DFT results

compound, space group, system, method, remark, result
CaScGe, "Pnma, #62", -, r²SCAN, -, average volume per atom 24.4 Å3/atom
CuBe2BSe4, I-42m, -, r²SCAN, -, ρ_calc 4.97 g cm⁻³; energy relative to competing phases 26 meV/atom; E_coh 4.03 eV per atom
Li2TiS3, "P-1, #2", -, r²SCAN, -, "theoretical smallest direct band-gap energy Eg,dir 1.17 eV"
AgIr2Te4, P-3m1, -, "r2SCAN+rVV10, with independent particles", -, thin-film extinction coefficient (k) at λ = 365 nm 2.15; index of refraction of the film at 365 nm 2.23
CsAl(CN2)2, "Fdd2, #43", -, r²SCAN, -, bulk elastic modulus 18 GPa
SrCeCu2O4, "C2/m, #12", "temperature: 300, grain: 50", HSE, -, "largest principal value of the lattice thermal conductivity tensor at 300 K (HSE06, phonon BTE) 16.39 W m⁻¹ K⁻¹; isotropic average of κl at 300 K in the absence of isotopic disorder (HSE06 Boltzmann transport calculation) 11.78 W m⁻¹ K⁻¹; τ_4ph⁻¹/τ_tot⁻¹ for heat-carrying phonons at T = 300 K (HSE06, Boltzmann equation) 7.7 %; thermal-conductivity-weighted median phonon mean free path at 300 K from HSE06 BTE calculations 106.6 nm; HSE06 lattice thermal conductivity in the a direction at 300 K from the phonon BTE 16.12 W m⁻¹ K⁻¹; phononic thermal conductivity κph parallel to the crystallographic b axis at 300 K from the BTE at the HSE06 level 10.18 W m⁻¹ K⁻¹"
ZrNbV3Mo, "R3m, #160", -, r²SCAN, -, theoretical band gap 0.00 eV
Mg2HgCdS4, "P-42m, #111", -, HSE, -, theoretical band gap 2.54 eV
LiGaGe2N4, "Pmn2_1, #31", temperature: 300, "Boltzmann equation in PET-MAD, on a structure that the potential relaxed and DFT didn't", -, "average κL at 300 K (MLIP, BTE) 63.09 W m⁻¹ K⁻¹; largest principal value of the lattice thermal conductivity tensor at 300 K (machine learning interatomic potential, phonon BTE) 68.86 W m⁻¹ K⁻¹; smallest principal value of the MLIP-based BTE lattice thermal conductivity tensor at 300 K 52.13 W m⁻¹ K⁻¹; lattice thermal conductivity anisotropy ratio κ_max/κ_min at 300 K (BTE, machine-learned potential) 1.32; mean phonon thermal conductivity κph at 300 K for isotopically pure material (Boltzmann transport, machine-learned force field) 69.76 W m⁻¹ K⁻¹; average phonon linewidth-to-frequency ratio at 300 K from the Boltzmann transport equation with a machine-learned interatomic potential 0.33 %"
Be2GeO4, "Pnma, #62", -, HSE, -, "theoretical smallest direct band-gap energy Eg,dir 6.01 eV"
ZnAlBiTe, P3m1, -, HSE, -, "theoretical smallest direct band-gap energy Eg,dir 1.05 eV"
V3Cr3GaGe, Ia-3, -, r²SCAN, -, mean linear thermal expansion coefficient at 300 K within the full quasi-harmonic approximation (r2SCAN) 12.5 ppm/K; degree of cancellation of the positive thermal expansivity contribution by negative-γ phonon modes at T = 300 K (r2SCAN meta-GGA) 0.00 %
Tl2HgS4, "I-4, #82", -, HSE, -, theoretical band gap 1.12 eV
ZnPd3O7, P-1, -, r²SCAN, -, ρ_calc 6.44 g cm⁻³; energy relative to competing phases 49 meV/atom; E_coh 3.71 eV per atom
Li2ScTiB6, "P3m1, #156", -, r²SCAN, -, average volume per atom 10.2 Å3/atom
Sc3Hf4N8, "C2/m, #12", -, r²SCAN, -, average volume per atom 12.1 Å3/atom
PuV4O12, Pbcn, -, r²SCAN, the magnetic order is undecided, magnetic moment per atom 0.24 Bohr magnetons per atom
Ba4YBi2TaO12, P2/m, -, "an optimally tuned hybrid (PBE-based, with a spin-orbit correction)", -, theoretical direct–fundamental bandgap difference (optimally tuned hybrid functional) 0.88 eV
NaLa2BiSeS, "P3m1, #156", -, rev-vdW-DF2, -, magnetic moment per atom 0.00 Bohr magnetons per atom
W4N8H7, R3m, -, "r2SCAN, for the best-conducting or the mean polarisation", above a zero of ε1 at 0.72 eV that is too damped to count, ħω_p of the lowest plasmon (most conductive polarisation or polarisation average) 5.66 eV
PtBe2Al, "Fm-3m, #225", -, r²SCAN, -, average volume per atom 11.2 Å3/atom
LaGeBO5, "P3_1, #144", -, r²SCAN, -, shear modulus 65 GPa; Young's modulus E 169 GPa
beta-ZrMo2O8, -, temperature: 300, r2SCAN+rVV10, -, r2SCAN BTE lattice thermal conductivity along c at 300 K 8.92 W m⁻¹ K⁻¹
Mg3VO2N2, "R-3m, #166", -, "r2SCAN, for the best-conducting or the mean polarisation", above a zero of ε1 at 0.18 eV that is too damped to count, ħω_p of the lowest plasmon (most conductive polarisation or polarisation average) 1.56 eV